Crystal & Symmetry & System & Functional & N(E) within ~0.2 eV of E$_F$ [states/eV per atom] & ⟨v$_F$⟩ [10⁵ m/s] & Largest on-site spin moment [Bohr magnetons] \\
\hline
tetragonal IrAg$_2$Ni & I4/mmm & same cell size and shape as IrCo$_2$Ni & GGA-PBEsol & 1.293 & 2.502 & 0.000 \\